Computed values

| Crystal | Space group | Case | Method | Remark | Result |
|---|---|---|---|---|---|
| CaCuPtO4 | Imma | - | PBEsol+DMFT | - | largest lasting magnetic moment of any d shell in the paramagnetic regime 0.928 μ_B; largest instantaneous d-shell magnetic moment 0.974 μ_B |
| RuFeP4 | P2/m | - | SevenNet-0 (machine-learned potential) | without LO-TO splitting | highest optical phonon frequency at Γ 412 1/cm |
| ZrPd2 | No. 139 | v_Pd[0] defect, 27-atom simulation cell | HSE06 hybrid DFT | - | DOS within ~0.4 eV of E_F 0.436 states/eV per atom |
| Pb3CdSnTe5 | No. 8 | Ag_Pb defect (site 2 of 3), sublattice concentration 1/9 | DFT (PBEsol) | - | energy of substitution 1.11 eV |
| CaCu4Zn4 | I4/m | - | rMS-RPBEl | doubtful: it includes the strain energy of another functional's geometry | formation energy -0.09 eV per atom |
| Zn4HgSeTe4 | No. 1 | - | PET-OMat-S+D3(BJ) (machine-learned potential) | - | shear modulus (VRH average) 20.55 GPa; Hill-averaged Young's modulus 53.97 GPa; highest zone-center phonon frequency of the computed cell 208.1 1/cm; mixing energy relative to Zn5SeTe4 and Hg5SeTe4 in the I-4 structure 4.040 meV per atom; Poisson's ratio (Hill) 0.313; longitudinal sound velocity v_l (polycrystalline) 3.496 km s⁻¹ |
| BaTiS4(001) surface | No. 15 | 11.1 Å thin film | HSE06 hybrid DFT | - | calculated minimum direct energy gap 2.428 eV |
| HgZnS2 | No. 31 | - | PET-MAD-S 1.6 (machine-learned potential) | - | min. optical phonon freq. at Γ (imag. as negative) 25.24 1/cm |
| Nb2Co3Al | P63/mmc | - | DFT (PBEsol) | without LO-TO splitting | highest optical phonon frequency at Γ 455 1/cm |
| TaNbC2 | No. 129 | v_C[0] defect (next to 5 Nb and 1 Ta), 32-atom simulation cell | r2SCAN-L | - | DOS within ~0.4 eV of E_F 0.330 states/eV per atom |
| ScCu2Si2 | No. 139 | v_Cu[0] defect, 25-atom simulation cell | DFT-LDA | - | DOS within ~0.4 eV of E_F 0.278 states/eV per atom |
| HfTe | - | (11-20) surface slab, roughly 7 Å in thickness, outermost Te sites occupied by S | r2SCAN meta-GGA | - | ionization energy 3.45 eV |
| BaSrPtZn(11-20) surface | No. 160 | 6.7 Å thin film | rMS-RPBEl | - | vacuum work function 2.50 eV |
| Y4AlCl5 | No. 2 | Al_i[0] defect, vs. pure elements, 30 atoms/cell | HSE06 hybrid DFT | doubtful: it includes the strain energy of another functional's geometry | formation energy 1.24 eV |
| hexagonal diamond Si | No. 194 | Mn_Si defect, sublattice concentration 1/72 | DFT (PBEsol) | doubtful | energy of substitution 2.26 eV |
| Ir2PtCo3 | P4/mmm | - | r2SCAN-L | - | DOS within ~0.4 eV of E_F 1.200 states/eV per atom; spin polarization near the Fermi level -16.29 %; maximum local spin moment 1.622 μ_B |